We ran r²SCAN+U on ULi2Br6 (C2/m) and found that its electron effective mass m* is 12.00 m_0. When Bi2Pd5Sr (Immm) is calculated with DFT (r2SCAN), the average Bader volume per Sr atom is 19.6 Å^3, the average Bader volume per Pd atom is 20.5 Å^3 and the average Bader volume per Bi atom is 24.5 Å^3. When Na3Ca2YbBiSb2 (Amm2) is calculated with r²SCAN+rVV10, the electron effective mass m* is 0.31 m_0. We ran r²SCAN+rVV10 shifted to the HSE06 gap on BaO2F3 (P-1) and found that its long-wavelength index of refraction is 1.73, its ion-clamped dielectric constant is 2.98, its refractive index at 589 nm is 1.86, its optical birefringence (λ → ∞) is 0.536, its birefringence value (Δn) at λ = 589 nm is 0.760 and its direct-transition absorption onset at α = 1 × 10⁴ cm⁻¹ is 2.69 eV. We ran hybrid DFT (HSE06) on perovskite YTiO3 (Pnma) and found that its calculated direct band gap is 2.22 eV. In the lab, it shows a band gap of 1.0 eV (orthorhombic perovskite, Mott gap). We ran r²SCAN+rVV10 on C22H17As (P2_1) and found that its nearest-neighbour bond length d(C–H) is 1.08 Å, its distance between nearest carbon atoms is 1.36 Å and its nearest-neighbour bond length d(C–As) is 1.94 Å. When Tb2O2S (P-3m1) is calculated with DFT (r2SCAN), the cell volume per atom is 17 Å³ per atom. We ran r²SCAN+rVV10 on CdBa2Te2F2 (P-4m2) and found that its me* (∥ ab) is 0.25 m_0 and its conduction-band effective mass along c is 0.65 m_0.